First-principles data

At the MS0 level, Zr2Y2S7 (Fd-3m) shows a formation energy per atom of -1.81 eV/atom.

According to SCAN+rVV10, Co8BC3 (C2/m) (spins ferromagnetic) (remark: doubtful: it includes the strain energy of another functional's geometry) has a formation energy per atom of 0.19 eV/atom.

At the PBEsol level, Hg6Cd2S5Se3 (P3m1) shows a formation energy per atom of -0.28 eV/atom.

At the PBEsol level, Ga2ZnCu (Cmcm) shows a formation energy per atom of -0.02 eV/atom.

According to SG4, Mo3NbSe7Te (P3m1) (remark: doubtful: it includes the strain energy of another functional's geometry) has a formation energy per atom of -0.71 eV/atom.

According to optB88-vdW, SnRhIrSc3 (I4/mmm) (remark: doubtful: it includes the strain energy of another functional's geometry) has a formation energy per atom of -0.94 eV/atom.

At the r²SCAN level, MgCr3VS8 (R3m) shows a formation energy per atom of -1.08 eV/atom.

According to PBEsol, Li2CdGeSe2Te2 (Fmm2) has a formation energy per atom of -0.58 eV/atom.

According to MACE-MPA-0 (machine-learned potential), AlCu6Zr (P4/mmm) has a formation energy per atom of -0.08 eV/atom.

According to PBEsol, PdTi7Ge4 (P-3m1) has a formation energy per atom of -0.61 eV/atom.

At the PBEsol+D3 level, PbCs2F2Br4 (I4/mmm) shows a formation energy per atom of -1.88 eV/atom.

According to HSE06, KSrP (P4/nmm) has a formation energy per atom of -0.76 eV/atom.

At the PBEsol level, Cu3Pt2Ir2 (C2/m) shows a formation energy per atom of 0.04 eV/atom.

At the BEEF-vdW level, Hg2Ca3AsP3 (Cm) shows a formation energy per atom of -0.61 eV/atom.

According to PET-OMAD-S (machine-learned potential), ZnCu2SiSSe3 (Cm) (Cm ordering, 50% unlike pairs) has a formation energy per atom of -0.43 eV/atom.

At the LDA level, LiYBr4 (P2/m) (remark: doubtful: it includes the strain energy of another functional's geometry) shows a formation energy per atom of -2.06 eV/atom.

According to SevenNet-0 (machine-learned potential), InNi5As (P4/mmm) has a formation energy per atom of -0.17 eV/atom.

At the vdW-DF2 level, MoSi3C4 (Fmm2) (Aem2 configuration) (remark: doubtful: it includes the strain energy of another functional's geometry) shows a formation energy per atom of 0.15 eV/atom.

According to MACE-MPA-0+D3(BJ) (machine-learned potential), AlGa7Te3Se5 (P3m1) has a formation energy per atom of -0.49 eV/atom.

According to r2SCAN+D4, CuInOTe (P4/nmm) (remark: doubtful: it includes the strain energy of another functional's geometry) has a formation energy per atom of -0.72 eV/atom.

At the r2SCAN+SOC level, ThLi2As2 (P-3m1) shows a formation energy per atom of -1.22 eV/atom.

According to PBEsol, GaLiLa (P63/mmc) has a formation energy per atom of -0.35 eV/atom.

At the HSE06+D3(BJ) level, C16H22S8 (P-1) (remark: doubtful: the cell isn't fully relaxed) shows a formation energy per atom of -0.03 eV/atom.

According to PBEsol, In2Au4SbP (I4/mmm) has a formation energy per atom of 0.00 eV/atom.

At the r2SCAN+rVV10 level, PbFe3Te2 (P63/mmc) shows a formation energy per atom of 0.19 eV/atom.

According to r²SCAN, K2SCl4Br2 (I4/mmm) has a formation energy per atom of -1.10 eV/atom.

According to PET-OMat-S (machine-learned potential), Sr3Si2SnGe (Imm2) has a formation energy per atom of -0.47 eV/atom.

At the OFR2 level, HfSr2H8 (C2/m) (remark: doubtful: it includes the strain energy of another functional's geometry) shows a formation energy per atom of -0.29 eV/atom.

At the PET-MAD-S 1.6 (machine-learned potential) level, CdGa2ZnBa (I-4m2) shows a formation energy per atom of -0.40 eV/atom.

According to PBEsol, NbFeBC (P4/nmm) has a formation energy per atom of -0.32 eV/atom.

According to r²SCAN, CdZnCe (P-62m) (remark: doubtful: it includes the strain energy of another functional's geometry) has a formation energy per atom of -0.28 eV/atom.

At the BEEF-vdW level, Al7Cu6Ni (P2/m) shows a formation energy per atom of -0.23 eV/atom.